[HSEsol] NaAcMg4Zn12N12 (P3): theoretical band gap = 1.37 eV